First-principles data

r²SCAN run on intermetallic TiAl3 [I4/mmm], mode I cleavage on (100), D0₂₂-type, symmetric mixed Ti/Al termination, interplanar spacing at the cut 1.91 Å (remark: r2SCAN probably overstates the clean faces' magnetism) finished: max. atomic magnetic moment (rigid cleavage, fully separated) = 0.31 μB
RPBE on rescaled r²SCAN geometries run on intermetallic TiAl [P4/mmm], freestanding [110]-oriented nanowire, 0.93 nm in diameter,, Miller indices of the 4-atom cell, 12 atoms per periodic unit, composition Al6Ti6 (remark: a lower magnetic state may have been missed) finished: largest atomic moment, m_max = 1.04 μB, lowest signed atom-resolved magnetic moment (positive along the largest moment) = -1.04 μB, Σμ_i over all atoms in the 12-atom cell = 0.01 μB
r²SCAN run on Rh [Fm-3m], freestanding 3.08-nm-thick (111)-oriented thin film, slab of 14 atomic layers, ordered H adlayer (8 atoms/nm²) on the top surface (remark: magnetic here, unlike the bulk, perhaps spuriously; functionals differ widely on its moments) finished: largest atomic moment, m_max = 0.33 μB, lowest signed atom-resolved magnetic moment (positive along the largest moment) = -0.05 μB, Σμ_i over all atoms in the 29-atom cell = 1.41 μB
r²SCAN run on GaN [P63mc], cleavage through a sheet of interstitial H in the (10-10) plane, wurtzite structure, 12.09 H per nm² or 2 per primitive cell of the plane, neutral cell, cut between atomic planes 1.84 Å apart, with Ga and N outermost on both sides (remark: the guests' form in the crystal is probably only metastable) finished: largest site magnetic moment with the two halves pulled rigidly apart by 1.4 Å = 0.16 μB, largest site magnetic moment with the two halves pulled rigidly apart by 2.2 Å = 0.23 μB, max. atomic magnetic moment (rigid cleavage, fully separated) = 0.24 μB